DFT results

* InAl2B2As5 (R3m), (11-20) surface, 3.8 Å film: HISS calculated bandgap energy 2.31 eV
* YInSnBr6 (P312), (11-20) slab, 7.4 Å film: PBEsol CBM depth below vacuum 3.14 eV
* HfNb4N5 (I4/m), (100) slab, 14.1 Å film: r2SCAN+SOC electron work function 3.13 eV
* MgY4In3 (I4/mmm), (100) slab, 7.9 Å film: r2SCAN electron work function 3.75 eV
* NbMo4Cr (P4/mmm), (110) slab, 8.8 Å film: r2SCAN electron work function 4.60 eV
* In3TiGa5Sb9 (P1), close pair: optPBE-vdW (remark: doubtful: it includes the strain energy of another functional's geometry) pair interaction energy E_int (negative values indicate attraction) 0.025 eV
* high-pressure clinoenstatite (MgSiO3) (C2/c), carbon-on-oxygen substitution (4-fold site), 4.17% C: HSE06 a-axis length 9.580 angstrom, b-axis length 8.876 angstrom, c-axis length 5.012 angstrom, mean nearest-neighbor distance d_NN of the dopant site 1.787 angstrom, volumetric strain based on volume per atom 1.952 %
* Ru2Co2CuAl5 (P4/mmm), (101) slab, 11.6 Å film: HISS electron work function 3.91 eV